crystal	space group	system	method	remark	nuclear quadrupole coupling constant for niobium-93 [MHz]
monoclinic hafnium(IV) oxide	P21/c	niobium atom occupying a hafnium lattice site complexed with a silicon atom occupying a hafnium lattice site, charge -1, spin 1, about C1 symmetry, nucleus: Nb with 7 O at 2.10 to 2.31 Å, part of the defect and with the most spin	PBEsol on HSE06 geometries	not checked against measurements	-57.4
zinc-blende SiGe	F-43m	Nb on Si's site, an ordered alloy, charge 0, spin 1/2, about D2d symmetry, nucleus: Nb with 4 Ge at 2.54 Å, part of the defect and with the most spin	PBEsol on HSE06 geometries	not checked against measurements	-41.8